Computed values

According to r²SCAN, the (100) surface of AgHfGe2 (#129) (slab thickness = 3.8 Å) has a work function of 4.61 eV. According to HSE06, the (11-20) surface of SnPb4S5 (#166) (slab thickness = 8.3 Å) (remark: doubtful: it includes the strain energy of another functional's geometry) has a surface energy of 0.16 J/m2. According to r²SCAN+D3(BJ)-ATM, an In substitutional on Ga (In_Ga) (site 2 of 2) in ordered Ga0.75Al0.25P (#121) (1 in every 15 substituted) has a substitution energy of 0.45 eV. In the lab, bulk Fe (phase not stated) shows a band gap of 0 eV (a metal, no gap). According to HSE06, the (111) surface of Fe (#225) (slab thickness = 7.9 Å) has a calculated band gap of 0.00 eV. At the r²SCAN level, a neutral Hf-on-Mg antisite (13-fold site) in Mg2Hf2Pt3 (R3m) (28-atom cell, from the pure elements) shows a formation energy of 0.84 eV. At the LDA level, NbSe2 (#187) shows a density of states within about 0.4 eV of the Fermi level of 0.761 states/eV per atom. At the PBEsol level, RhCaAsF (#129) shows a formation energy of -1.97 eV/atom. At the HSE06+D3 level, a sheet of YFBr2 (Immm) (4 layers) shows a cleavage energy of 0.13 J/m2. At the r²SCAN level, the (100) surface of SnAu3In (#59) (slab thickness = 5.5 Å) (remark: doubtful) shows a density of states within about 0.2 eV of the Fermi level of 0.431 states/eV per atom. At the HSE06 level, GaPdMg3 (#59) shows a density of states within about 0.4 eV of the Fermi level of 0.309 states/eV per atom. At the PBEsol level, the (101) surface of Cu2RuHf3 (#123) (slab thickness = 9.1 Å) shows a density of states within about 0.2 eV of the Fermi level of 1.010 states/eV per atom. According to PBEsol, BaHBr2 (#10) has a bulk modulus of 28 GPa. According to r²SCAN+D3(BJ)-ATM, neutral antisite Hg on the Cl sublattice (Hg_Cl) (site 2 of 3) in Hg2AsCl2 (#12) (40-atom supercell) has a calculated widest gap near the Fermi level of 1.463 eV and a calculated gap between filled and empty levels of 0.000 eV. At the PBEsol+DMFT level, the (110) surface of Fe2Ni3Cu (P4/mmm) (3.5 Å film) shows a largest lasting moment of a d shell in the paramagnet of 2.805 μB and a largest instantaneous moment of a d shell of 2.923 μB. At the PBEsol level, the (11-20) surface of Ni6Pt (#166) (slab thickness = 3.8 Å) shows a mean distance to the nearest neighbour of 2.341 Å, a distance between the film's outermost nuclei of 2.773 Å and a shortest distance between two atoms of 2.232 Å. At the HSEsol level, the (100) surface of AlPtCa (#62) (slab thickness = 3.5 Å) shows a work function of 3.62 eV. According to BEEF-vdW, a neutral In monovacancy (V_In) (next to 4 P) in GaIn4P4As (#119) (pure-element reservoirs, 30-atom supercell) (remark: doubtful: it includes the strain energy of another functional's geometry) has a formation energy of 3.89 eV. According to HSE06, the (11-20) surface of ZnCsAs (#187) (slab thickness = 10.6 Å) has a calculated smallest direct gap of 1.707 eV. According to PBEsol, a Sr substitutional on Ba (Sr_Ba) in In2Ag2MgBa (#12) (1 in every 4 substituted) has a substitution energy of 0.08 eV. According to SevenNet-l3i5 (machine-learned potential), MnFe5Ni4 (P4mm) has a shear modulus (Hill average) of 71.62 GPa, a Young's modulus (Hill average) of 190.0 GPa, an elastic constant C11 of 267.4 GPa, an elastic constant C12 of 100.3 GPa, an elastic constant C13 of 166.4 GPa and an elastic constant C33 of 254.6 GPa. According to LDA, a thin (100)-oriented layer of CoIr2Ru (thickness ≈ 8 Å, indexed as {110} in the underlying tetragonal cell) has a density of states within about 0.2 eV of the Fermi level of 1.652 states/eV per atom, a spin polarisation near the Fermi level of -3.53 % and a largest spin moment on one atom of 1.212 μB. At the LDA level, a neutral As vacancy in CdSnAs2 (P-4m2) (32-atom cell) shows a calculated gap between filled and empty levels of 0.000 eV. According to PBEsol, LiNi2Cu9 (P-3m1) has a bulk modulus of 158 GPa. At the LDA level, As substituting for Si in Sr3SiO (Pnma) (1 in 8) (remark: doubtful) shows a net spin moment of the cell of 0.017 μB and a largest spin moment on one atom of 0.001 μB.